| compound | symmetry | system | functional | remark | result |
|---|---|---|---|---|---|
| Pt1 S2 Se2 Zr1 | - | chlorine-for-selenium substitution (next to 1 Pt and 2 Zr) in a sheet, dopant: Cl, 8.33% | DFT-r2SCAN | doubtful: the moment doesn't fit the electron count, so bands are partly filled on this k-mesh | net spin magnetisation per cell 0.500 μB; maximum site-projected spin moment 0.101 μB |
| Mg6 S5 Se1 | No. 156 | arsenic-for-selenium substitution, 1-in-4 replacement | DFT-PBE | doubtful: the moment doesn't fit the electron count, so bands are partly filled on this k-mesh | net spin magnetisation per cell 0.778 μB; maximum site-projected spin moment 0.436 μB |
| CsRbTeBr6 | F-43m | neutral Rb vacancy, 36-atom cell | DFT-PBE | - | net spin magnetisation per cell 0.994 μB; maximum site-projected spin moment 0.029 μB |
| β-silicon nitride | - | oxygen-for-nitrogen substitution (site 2 of 2), dopant: O, 4.17% | r²SCAN+rVV10 | doubtful | net spin magnetisation per cell 0.416 μB; maximum site-projected spin moment 0.019 μB |
| Nb1 O6 Pb2 Sc1 | No. 38 | nitrogen-for-oxygen substitution (next to 2 Sc), dopant: N, 16.7% | DFT-PBEsol | - | net spin magnetisation per cell 0.945 μB; maximum site-projected spin moment 0.476 μB |
| CuFeHf2O6 | R3 | neutral Hf-on-Cu antisite, 40-atom cell | DFT-PBE | - | net spin magnetisation per cell 17 μB; maximum site-projected spin moment 3.529 μB |
| SnGe2N4 | P21/m | neutral Sn vacancy, 28-atom cell | PBE+D3 | - | net spin magnetisation per cell 4 μB; maximum site-projected spin moment 0.878 μB |
| 2H-ScCuO2 | No. 194 | neutral copper vacancy, cell size N_atoms = 32 | DFT-PBE | doubtful | net spin magnetisation per cell 0.474 μB; maximum site-projected spin moment 0.136 μB |
| CsKBrI | Pmm2 | neutral K vacancy, under +1% of biaxial strain in the (100) plane (on the ordered crystal's own axes), 32-atom cell | DFT-r2SCAN | doubtful | net spin magnetisation per cell 0.994 μB |
| Se6 Sn2 Ti1 | No. 164 | indium-for-tin substitution, 1-in-8 replacement | PBE+D3(BJ) | doubtful | net spin magnetisation per cell 0.002 μB; maximum site-projected spin moment 0.000 μB |
| m-hafnium oxide | - | nitrogen-for-oxygen substitution (4-fold site), dopant: N, 6.25% | DFT-PBEsol | - | net spin magnetisation per cell 0.999 μB; maximum site-projected spin moment 0.412 μB |
| Cd1 Mg2 O3 | No. 139 | neutral cadmium vacancy, cell size N_atoms = 30 | AM05 | doubtful: the moment doesn't fit the electron count, so bands are partly filled on this k-mesh | net spin magnetisation per cell 0.963 μB; maximum site-projected spin moment 0.101 μB |
| fluorite calcium fluoride | - | indium-for-calcium substitution, 1-in-8 replacement | DFT-PBE | doubtful | net spin magnetisation per cell 1 μB; maximum site-projected spin moment 0.885 μB |
| Al1 Hf2 O8 V1 | No. 82 | neutral hafnium vacancy (site 1 of 2), cell size N_atoms = 24 | DFT-PBE | - | net spin magnetisation per cell 4 μB; maximum site-projected spin moment 0.592 μB |
| Cs1 Mn1 Sb1 | No. 129 | neutral boron interstitial, cell size N_atoms = 24 | PBEsol+U | doubtful: the moment doesn't fit the electron count, so bands are partly filled on this k-mesh | net spin magnetisation per cell 0.559 μB; maximum site-projected spin moment 4.361 μB |
| Cd1 S1 Se4 Zn4 | No. 8 | gallium-for-zinc substitution (site 1 of 4), 1-in-12 replacement | DFT-PBEsol | doubtful: the moment doesn't fit the electron count, so bands are partly filled on this k-mesh | net spin magnetisation per cell 0.779 μB; maximum site-projected spin moment 0.208 μB |
| Al1 As8 Ga7 | No. 6 | neutral arsenic vacancy (site 5 of 6), cell size N_atoms = 32 | DFT-r2SCAN | doubtful: the moment doesn't fit the electron count, so bands are partly filled on this k-mesh | net spin magnetisation per cell 0.630 μB; maximum site-projected spin moment 0.064 μB |
| Ca3MnO4 | C2/m | Sc substituting for Ca (site 1 of 2), under +0.5% of biaxial strain in the (010) plane ({110} on the underlying cubic axes), 8.33% Sc | DFT-PBE | - | net spin magnetisation per cell 19 μB; maximum site-projected spin moment 4.318 μB |
| Br1 H2 Li1 O1 | No. 63 | selenium-for-bromine substitution, 1-in-8 replacement | PBE+D3(BJ) | - | net spin magnetisation per cell 1 μB; maximum site-projected spin moment 0.457 μB |
| F3 Li1 Na2 | No. 164 | manganese-for-lithium substitution, 1-in-4 replacement | TPSS | doubtful: the moment doesn't fit the electron count, so bands are partly filled on this k-mesh | net spin magnetisation per cell 4.373 μB; maximum site-projected spin moment 4.145 μB |
| As4 Ga5 P1 | No. 8 | neutral arsenic vacancy (site 1 of 4), cell size N_atoms = 30 | MS2 | doubtful | net spin magnetisation per cell 0.332 μB; maximum site-projected spin moment 0.032 μB |
| Mo2 Se5 Te3 W2 | No. 156 | chlorine-for-selenium substitution (site 4 of 5), 1-in-15 replacement | DFT-PBEsol | doubtful | net spin magnetisation per cell 0.000 μB; maximum site-projected spin moment 0.000 μB |
| wurtzite zinc telluride | - | neutral antisite zinc on the tellurium sublattice, cell size N_atoms = 36 | PBE+D3 | doubtful | net spin magnetisation per cell 0.500 μB; maximum site-projected spin moment 0.177 μB |
| SnO2 (tin dioxide) | - | phosphorus-for-oxygen substitution in a sheet, dopant: P, 4.17% | DFT-PBEsol | - | net spin magnetisation per cell 1 μB; maximum site-projected spin moment 0.296 μB |
| BaTiSi3O9 | P-6c2 | neutral Ti interstitial, 28-atom cell | DFT-PBEsol | - | net spin magnetisation per cell 4 μB; maximum site-projected spin moment 1.787 μB |
| Ge3N4 | I-43d | neutral N vacancy, 28-atom cell | HSE03 | doubtful | net spin magnetisation per cell 0.250 μB; maximum site-projected spin moment 0.030 μB |
| SiGe3O8 | C2 | In substituting for Si, 1 in 4 | PBEsol+D3(BJ) | - | net spin magnetisation per cell 1 μB; maximum site-projected spin moment 0.129 μB |
| CuIn2O4 | I41/amd | neutral Cu vacancy, 28-atom cell | DFT-HSE06 | - | net spin magnetisation per cell 5 μB; maximum site-projected spin moment 0.991 μB |
| Al1 Ga1 N2 | No. 31 | iron-for-gallium substitution, 1-in-8 replacement | DFT-PBEsol | - | net spin magnetisation per cell 5 μB; maximum site-projected spin moment 3.716 μB |
| wurtzite aluminum nitride | No. 186 | neutral hydrogen interstitial, cell size N_atoms = 48 | DFT-PBEsol | - | net spin magnetisation per cell 1 μB; maximum site-projected spin moment 0.416 μB |
| VF4 (vanadium tetrafluoride) | - | oxygen-for-fluorine substitution (1-fold site) in a sheet, dopant: O, 6.25% | DFT (LDA) | - | net spin magnetisation per cell 3 μB; maximum site-projected spin moment 0.917 μB |
| As1 In4 P3 | No. 121 | germanium-for-phosphorus substitution (site 1 of 2), 1-in-12 replacement | DFT-r2SCAN | doubtful | net spin magnetisation per cell 0.339 μB; maximum site-projected spin moment 0.078 μB |